We ran DFT (r2SCAN) on the Σ19 (532)[-111] symmetric tilt grain boundary in CsCl-type IrAl and found that its minimum Al–Al separation is 2.63 angstrom, its d_min(Al-Ir) is 2.43 angstrom and its minimum Ir–Ir separation is 2.68 angstrom.
We ran hybrid DFT (HSE06) on wurtzite AlN with 37.5% Zn and 12.5% Mo on the cation sublattice (unstressed, disorder represented by a single Al24Zn18Mo6N48 quasirandom cell) (remark: the gap is narrow, which makes responses unsure; only r2SCAN+rVV10 found the lowest electronic state; an electronic state is unsure) and found that its basal-plane static dielectric constant at fixed strain is 12.18 and its static dielectric constant along c at fixed strain is 19.45.
We ran ωB97M-V with measured sublimation enthalpies on the reaction MoH2Cp2(g) + 20 N2O(g) → Mo(s) + 10 CO2(g) + 6 H2(g) + 20 N2(g) (remark: this method missed its lab check) and found that its reaction enthalpy at 298 K is -61.39 eV.
When wurtzite AlN containing 16.7 at.% yttrium relative to total cations ((0001) film, ε_xx = ε_yy = -1%, single SQS cell (Al40Y8N48), single ferroelectric domain) is calculated with r²SCAN+rVV10 (remark: not checked against measurements), the C11 is 328 GPa, the C12 is 150 GPa, the C13 is 122 GPa, the C33 is 309 GPa and the C44 is 90 GPa.
When atomic O_ads on the (111) face of Rh in Fm-3m (vicinal (332) face without reconstruction, 12.3 Å terraces separated by close-packed B ledges (triangular microfacets), one O per 8.0 Å of ledge, occupying an hcp hollow at the centre of the terrace and bonding to 3 terrace Rh) is calculated with RPBE on rescaled PBEsol geometries (remark: not checked against measurements), the relative energy ΔE with respect to the most favorable terrace site is 0.05 eV.
We ran LAK on r²SCAN geometries on an O atom (bonded to 3 In and 1 Zn at 1.96 to 2.36 Å) in a-InGaZnO (In:Ga:Zn = 2:1:2) (defect-free, melt-quenched sample 1) (remark: such values missed their lab check; a learned potential made the glass) and found that its nuclear quadrupole coupling constant C_Q of ¹⁷O is 3.03 MHz.
We ran r²SCAN-D4//ωB97X-D3(BJ) on the reactant adduct of the vapor-phase abstraction step CoCl2 + CH3 → CoCl + CH3Cl (triplet electronic state) (remark: not checked against measurements; spin-contaminated) and found that its relative enthalpy ΔH at 298 K (isolated reactants taken as zero) is -129.5 kJ mol⁻¹.
When P substitutionals on Si sites at the (011) TB in C54 TiSi2 (areal solute density 3.53 atoms/nm², lattice parameters ordered a < b < c) is calculated with r²SCAN + Landauer transport (remark: this method missed its lab check on pure metals' clean boundaries; the solute hardly binds there; the solute's site lies off the boundary plane; may not be converged), the segregation-induced change in GB specific resistance is 0.172 fΩ m², the area-normalized resistance is 0.998 fΩ m², the mean reflection coefficient for electrons is 37.9 % and the G/A (Landauer) is 0.3798 ×10¹⁵ S/m².
When an interstitial O2 molecule in amorphous InGaZnO4 of low density (5.53 g/cm³) (at a site beside a void where it rests at charge 0 as a triplet O2 molecule, with O bonded to no metal, and O bonded to no metal) is calculated with HSE06 (relaxed in HSE06) (remark: a learned potential made the glass; not checked against measurements, and a related check on crystals missed; one site in one model; includes a lasting rearrangement of the glass), the U_eff is -0.15 eV.
We ran TASK on r²SCAN geometries on tantalum-doped R3m InGaZnO4 with a dopant concentration of 3.1×10²¹ cm⁻³ (25% of the zinc sites) (Ga and Zn ordered into separate layers, periodic C_1h impurity centers in the neutral charge state, lattice vectors from r2SCAN before doping, SOC off) (remark: not checked against measurements; another form is close in energy, and other methods may prefer it; dopant states pin the Fermi level, so the carrier count is an estimate; the valence band edge is ill-defined) and found that its ΔE on doping, lowest split VBM level (majority spin) is -1.254 eV, its majority-spin spectral weight of the lowest VBM sublevel is 7 %, its doping-induced shift of the second-lowest level of the split valence band edge (majority spin) is -1.110 eV, its majority-spin spectral weight carried by the second-lowest level arising from the splitting of the valence band maximum (VBM) is 9 %, its shift on doping of the third-lowest level into which the valence band edge splits (majority spin) is -0.529 eV and its spectral weight of the third-lowest level into which the valence band edge splits (majority spin) is 33 %.
We ran transition-state theory on optB88-vdW//r²SCAN+rVV10 on the reaction HfCp2Cl2 → Hf(C5H5)2Cl* + Cl* (HfCp2Cl2 = dichlorobis(cyclopentadienyl)hafnium) at a full inhibitor layer of acetic acid (bound by AcOH → C2H3O2* + ½ H2; 6.7 per nm²), less one molecule per cell, on bare copper(111) (10 Pa gas pressure, 1.48 nm² cell) (remark: not checked against measurements; the inhibitors move aside, over an unknown barrier; with estimated vibrations) and found that its log10 k_fwd (k_fwd in s⁻¹, adsorbed reactant) at 250 °C is -3.6.
When the sulfur–barium neutral-atom pair in isolation (screened-to-unscreened ratio of the internuclear potential, for the lowest state found) is calculated with scalar-relativistic r²SCAN (remark: not checked against measurements), the screening function at an interatomic distance of 0.6 Å is 0.0427, the screening function at an interatomic distance of 0.7 Å is 0.0301, the screening function at an interatomic distance of 0.8 Å is 0.0221, the screening function at an interatomic distance of 0.9 Å is 0.0169, the screening function at an interatomic distance of 1 Å is 0.0129 and the screening function at an interatomic distance of 1.1 Å is 0.00974.